DFT results

Compound	Symmetry	Theory	Result
ScMnGe	P-62m	r2SCAN meta-GGA	C13 61.07 GPa; C33 144.4 GPa; C44 86.74 GPa; largest local magnetic moment (spin contribution) 3.787 Bohr magnetons; ν_H 0.206; v_L (polycrystal) 5.636 km/s
MgCd3TeSe3	R3m	GGA-PBEsol	C13 33.58 GPa; C33 74.90 GPa; C44 12.41 GPa; ν_H 0.362; v_L (polycrystal) 3.591 km/s; shear sound speed (polycrystalline) 1.668 km/s